First-principles data

An O atom (bonded to 3 Ga at 1.85 to 1.91 Å) in amorphous gallium-zinc oxide (1:1 Ga:Zn) (defect-free, quenched sample 7) was studied in r2SCAN with semicore states (remark: such values missed their lab check; a learned potential made the glass), where its oxygen-17 quadrupolar coupling C_Q equals 5.58 MHz.
the loss of one O atom from adsorbed MoO2I2 to the Mo(321) surface, leaving MoOI2* and O*, at an aluminum precoverage of 5.4 atoms per nm² (1.11 nm² cell) was studied in harmonic transition-state theory on r2SCAN+rVV10//rev-vdW-DF2 (remark: the same calculation in rev-vdW-DF2 missed its lab check on clean surfaces' barriers; may be too fast, as any rise to the separated fragments isn't counted), where its log10 of the reactive uptake coefficient per gas-surface collision at T = 300 °C equals 0.0.
the surface reaction CH3C(CH3)NCCH2* → CH3CCH3* + CH2CN* on η2 CuAl(001) (Al/Cu termination, b < c < a setting) was studied in harmonic transition-state theory on r2SCAN+rVV10//rev-vdW-DF2 (remark: the same calculation in rev-vdW-DF2 missed its lab check on barriers), where its log10 k_fwd (s⁻¹) at 200 °C equals 2.8, its log10 k_fwd (s⁻¹) at 300 °C equals 4.5, its log10 k_fwd (s⁻¹) at 400 °C equals 5.8 and its base-10 logarithm of the per-site reverse rate constant in s⁻¹ at 300 °C and unit coverages equals 2.5.
a supported Nb_6 cluster on bare MgO(100) (unreacted with the surface) was studied in HSE06+D3(BJ)//r2SCAN+rVV10 (remark: the same calculation in r2SCAN+rVV10 missed its lab check), where its energy change on going from the flat-lying to the heaped or upright form equals -0.88 eV.
An O atom (neighbours Ga at 1.81 Å (which has 4 O), Ga at 1.90 Å (5 O), In at 2.08 Å (5 O)) in amorphous indium-gallium oxide (1:2 In:Ga) (defect-free, quenched sample 8, 1 eV broadening, energy scale calibrated to ZnO's measured peak) was studied in LAK with a full core hole on r2SCAN geometries (remark: not checked against measurements; a learned potential made the glass), where its O K-edge XAS peak cross-section (1st of 3 peaks) equals 1.13 Mb, its O K-edge XAS peak cross-section (peak 2 of 3) equals 0.92 Mb and its maximum cross-section of the 3rd of 3 peaks in the O K-edge absorption spectrum equals 0.63 Mb.
P on the Ga site in 3C-gallium(III) phosphide (charge -1, spin 1/2, about C3v symmetry, nucleus: Ga with 4 P at 2.35 to 2.36 Å, 6.93 Å from the atom with the most spin, mean of 3 alike) was studied in DD-PBE0 on HSE06 geometries, where its integrated spin magnetization in the atom's Voronoi volume equals 0.004 electrons.
The reaction Si-O + H2S → Si-SH + H-O of one molecule with one Si-O bond in Si27C18O45H54 model of porous organosilicate glass (SiCOH) with two methyls for every three silicon atoms (at one 1.61 Å bond picked for a low transition state, with the attacked Si bonded to 4 O, and the leaving O to 2 Si at an angle of 146° to the bond, in the product) was studied in r2SCAN+rVV10 (remark: the glass is a bond-switching model), where its distance between the attacked Si and the leaving O equals 3.40 Å, its Si···S separation of the attacked centre and the guest molecule's S equals 2.13 Å, its distance between the S of the molecule and the transferred H equals 3.25 Å and its interatomic distance between the departing O and the migrating H equals 0.97 Å.
Within RPBE, a silicon dangling bond with two O back-bonds and one Si back-bond near the SiO2/Si(001) interface (model no. 2) (0.9 Å into the amorphous SiO2 from interface 1, total charge 0, reaction: Si-H + NH3 → Si-NH2 + H2) (remark: one path at one site in one model; not checked against measurements) is found to have an IS energy vs. isolated neutral passivated site + NH3(g) of 0.32 eV, an energy at the top of the reaction barrier, taking the isolated uncharged passivated site plus NH3 in vacuum as zero of 1.61 eV and a final-state energy relative to the isolated neutral passivated site and gas-phase NH3 of 0.99 eV.
A Zn atom (neighbours O at 1.94, 1.97 and 2.09 Å; H at 1.66 Å; nearest metal Zn at 2.46 Å; 1.66 Å from the defect) at interstitial H (charge -1; as H on metal; nearest metals Zn at 1.7 Å, Zn at 1.7 Å, Zn at 2.6 Å, In at 2.6 Å and In at 3.3 Å) in amorphous indium-zinc oxide (1:5 In:Zn) was studied in r2SCAN ΔSCF (remark: not checked against measurements; a learned potential made the glass; usually not the lowest form at this charge; without the cell's charged background, about 0.2 eV higher per unit of positive charge), where its Zn 2p binding energy relative to the average for zinc in the defect-free film equals 0.51 eV.
Within ωB97X-D3(BJ), gaseous CH3B(CH3)SiCl2CH3 is found to have a μ_tot of 2.77 D.
Within r2SCAN on HSE06 geometries, B on Ga's site next to P on N's site in wurtzite GaN [P63mc] (charge +1, spin 1/2, about Cs symmetry) (remark: this charge is never the stable one) is found to have a sum of B atomic spin populations of 0.04 electrons, a sum of Ga atomic spin populations of 0.03 electrons, a sum of N atomic spin populations of 0.62 electrons and a sum of P atomic spin populations of 0.30 electrons.
the reaction SiCl3CH3* → SiCl2CH3* + Cl* on Si/Ti-terminated Ti5Si3(0001) was studied in harmonic transition-state theory on RPBE//rev-vdW-DF2 (remark: the program warned about an electronic state; no saddle was found on the path), where its base-10 logarithm of the per-site reverse rate constant in s⁻¹ at 300 °C and unit coverages equals -11.9 and its log10 of the reactive uptake coefficient per gas-surface collision at T = 300 °C equals -5.6.
Se on N's site in β-Si3N4 [P63/m] (charge -2, spin 1/2, on the N site with 3 Si at a mean 1.74 Å, about C1 symmetry, nucleus: Si with 4 N at 1.71 to 1.74 Å, 3.02 Å from the atom with the most spin) was studied in PBEsol on HSE06 geometries (remark: this charge is never the stable one; the isotropic part lacks core polarization), where its ²⁹Si isotropic hyperfine coupling constant equals -63.6 MHz and its ²⁹Si anisotropic hyperfine parameter b (with A∥ = a + 2b) equals -2.84 MHz.
Within ωB97M-V/C-PCM//B3LYP-D4, the aqueous cleavage of the Si-Br bond of Si(SiH3)3-Br (a cluster model of silicon after a halogen's etch) by HO2⁻ (keeping its O-O bond) (3 further explicit waters, etchant at 1 mol/L, associative path) (remark: this method missed its lab check; the change with temperature is unreliable; rough, as its top isn't a saddle) is found to have a common logarithm of the transition-state theory (TST) rate per bond per second in 1 molar etchant at 80 °C of 8.1.
The reaction Hf(OH)3* + F* → Hf vacancy + HfF(OH)3(g) at a top Hf atom (originally bonded to 6 F) on HfF4(100) (1.52 nm² cell) was studied in ωB97M-V//r2SCAN+rVV10 (remark: not checked against measurements), where its energy cost of releasing the etch product from the surface into the gas phase equals 4.48 eV.
Within binary-encounter-Bethe (BEB) theory on G0W0 levels//ωB97X-D3(BJ), gaseous NiOI (name: iodooxonickel) (remark: not checked against measurements) is found to have an ionization rate constant Kiz for Maxwellian electrons at Te = 2 eV of 4e-16 m³/s, an ionization rate constant Kiz for Maxwellian electrons at Te = 3 eV of 3e-15 m³/s, an ionization rate constant Kiz for Maxwellian electrons at Te = 5 eV of 1.7e-14 m³/s and an ionization rate constant Kiz for Maxwellian electrons at Te = 10 eV of 7.9e-14 m³/s.
Within HSE06 ΔSCF on r2SCAN geometries, a defect pair of Ge-site Si and Ge-site Al in rutile germanium oxide (charge -1, atom: Si with 6 O at 1.76 to 1.85 Å, part of the defect) (remark: such values missed their lab check; the frozen core may make Si's shifts 10 to 20% too large) is found to have a ΔEB(Si 2p) relative to Si_Ge (q = 0) of -0.45 eV.
An ordered monolayer of the alcohol C4H10O (R-OH → RO* + ½ H2, R = butyl) on bare Ni(111) surface (3.85 molecules per nm², 1 per cell) was studied in optB88-vdW on rev-vdW-DF2 geometries (remark: not checked against measurements; uncertain by about 0.2 μB), where its coating-induced spin moment change of the ferromagnetic slab equals 0.2 μB per molecule.
An F atom (bonded to Hf of the surface) of reacted ClF3 (split into ClF2 (on O) and F (on Hf)) on fluorinated monoclinic HfO2(001) with 7.6 × 10¹⁴ bridging F atoms/cm² (coverage 0.95 per nm²) was studied in PBEsol ΔSCF on r2SCAN+rVV10 geometries (remark: its lab check passed, but had no case like this; one of several forms of this termination; the surface is metastable, as it has a lower form; other products may be lower), where its F 1s BE (vs. E_vac of the adsorbate-free surface, one-point calibration to experiment) equals 689.93 eV.
Within harmonic transition-state theory on optB88-vdW//rev-vdW-DF2, the reaction Ni(dmap)2* → Ni(CH3N(CH3)CH2C(CH3)O)(dmap)* + H* on Al/Ni-terminated NiAl(110) precovered with 4.9 Al(CH3) per nm² (1.64 nm² cell, dmap: 1-dimethylamino-2-propoxide) (remark: the same calculation in rev-vdW-DF2 missed its lab check on clean surfaces' barriers; the barrier may be too high, as the path starts above the reactants' lowest state; any barrier to entering the layer is left out) is found to have a log10 of the reactive sticking coefficient at 300 °C, neglecting site blocking by the layer of -2.6.
A surface Cu atom (bonded to 9 Cu, and to Cl of the adsorbate; level with the adsorbate-free surface's top heavy atom; one of 2 alike) beside intact adsorbed CCl4 on bare Cu(111) (coverage 1.14 per nm²) was studied in r2SCAN on r2SCAN+rVV10 geometries (remark: at best metastable, as a reacted form is lower), where its ground-state q_Bader(Cu) equals 0.05 e and its atoms-in-molecules (AIM) charge on Cu with the core vacancy present and its charge counted equals 0.54 e.
Within HSE06 on r2SCAN geometries, an H atom (of a hydroxyl; nearest O at 1.019 and 1.54 Å; its O has Ga at 1.85 Å (which has 4 O), In at 2.12 Å (6 O)) at interstitial H (charge +1; as a hydroxyl; nearest metals Ga at 2.4 Å, Ga at 2.5 Å, In at 2.5 Å, Ga at 2.7 Å and Ga at 3.3 Å) in amorphous In-Ga oxide (In:Ga = 1:5) (remark: such values missed their lab check, which had only other elements; a learned potential made the glass) is found to have a ²H quadrupolar coupling constant (C_Q) of 0.148 MHz and an asymmetry parameter of the nuclear quadrupole interaction of 0.21.
A Zn atom (bonded to 4 O; 3.65 Å from the defect) at an O vacancy with one H 2.4 Å away (charge -1; as H on metal; the missing O was bonded to 2 Ga and 1 Zn; the metals nearest to the vacant site are Zn at 1.4 Å, Ga at 1.4 Å, Ga at 2.0 Å, Zn at 3.4 Å and Zn at 3.7 Å) in a-InGaZnO4 model prepared by cooling at 3 K/ps was studied in LAK on r2SCAN geometries (remark: such values missed their lab check; a learned potential made the glass; it may ionize in a larger cell; metals trap two of the electrons, and in HSE06 such forms are almost never as stable as charge +1), where its ⁶⁷Zn quadrupole coupling constant (C_Q) equals 28.1 MHz.
Within r2SCAN+rVV10 on rescaled rev-vdW-DF2 geometries, substitutional Mo at the Al site 2.1 Å below the Al/Ru-terminated RuAl(110) surface (remark: the same calculation in rev-vdW-DF2 missed its lab check on pure metals; the slab may have a lower magnetic state) is found to have a substitutional formation energy E_form (Mo supplied by solid molybdenum, Al removed to solid aluminum) of 0.54 eV and a segregation energy relative to the equivalent site 4.2 Å below the surface (negative if this site is favored) of -0.02 eV.
Within r2SCAN meta-GGA, strontium difluoride [No. 225] (fluorite-type structure, in shear on (001) along [100], other stresses relaxed) (remark: past the first instability in r2SCAN) is found to have a minimum eigenvalue of the acoustic tensor at 28% shear strain of 8.4 GPa, a minimum eigenvalue of the acoustic tensor at 31.5% shear strain of 1.3 GPa and a minimum eigenvalue of the acoustic tensor at 35% shear strain of -7.7 GPa.
Within PBE0-D3(BJ) on r2SCAN+rVV10 geometries, the reaction Si-N + HBr → Si-Br + H-N of one molecule with one Si-N bond in SiBCN (amorphous, 8 at% H, model formula Si28B24N54C8H10) (lowest found in a search over such bonds) (remark: the same calculation in r2SCAN+rVV10 missed its lab check on reaction energies; the glass is a bond-switching model; this glass's gap and easiest reactions may be those of defects) is found to have an energy of reaction from the separated gas molecule and glass, negative when energetically favored of -1.54 eV.
The reaction Cl(g) → Cl(surface) on Cl adsorbed on clean ZrN(100), coverage 9.5 nm⁻² (0.84 nm² cell) was studied in r2SCAN+rVV10 (remark: not checked against measurements), where its ΔEr averaged over coverage from 0 to this value equals -4.26 eV.
The V_Ti–P complex in titanium monocarbide [No. 225] (P next to 4 C, host C displaced off the lattice sites, including the vacancy's formation, P taken from PH3 with release of H2, removed Ti referred to the pure element) was studied in r2SCAN+rVV10 on rescaled r2SCAN geometries (remark: not checked against measurements), where its solution energy without ZPE correction equals 5.07 eV and its solution energy with zero-point vibrational energy (ZPVE) evaluated at the r2SCAN level equals 4.92 eV.
a 5-layer stack of BN in Ab Bc Cb Ba Ab stacking (sites lettered from the bottom, anions in capitals) was studied in rev-vdW-DF2 (remark: not checked against measurements; this method probably binds layers somewhat too strongly), where its interlayer binding energy per unit area per interface equals 21.22 meV Å⁻².
Interstitial N in α-Al2O3 [R-3c] (net spin 1 μB at charge 0 and 0 μB at charge -1, in a metastable form at charge -1) was studied in r2SCAN meta-GGA (remark: this method missed its lab check), where its (0/-1) thermodynamic transition level above the valence band edge equals 3.19 eV and its (0/-1) thermodynamic transition level below the conduction band edge equals 3.96 eV.
The reaction Si-O + HCl → Si-Cl + H-O of one molecule with one Si-O bond in compacted SiO2 glass (at one 1.62 Å bond picked as typical, with the attacked Si bonded to 4 O, and the leaving O to 2 Si at an angle of 139° to the bond) was studied in r2SCAN+rVV10 (remark: the glass is a bond-switching model; the attacked bond doesn't fully break), where its zero-point energy correction to the transition-state energy relative to the free gas and the empty glass equals 0.01 eV and its zero-point vibrational energy correction to the reaction energy (isolated molecule and bare glass as reactants) equals 0.14 eV.
Within RPBE//rev-vdW-DF2, the elementary step NH3(ads) + F(ads) → NH2(ads) + HF(ads) on tetragonal MoSi2(110) (Mo/Si termination) (remark: not checked against measurements) is found to have a surface reaction energy ΔE, each adsorbate in its own cell of 1.07 eV.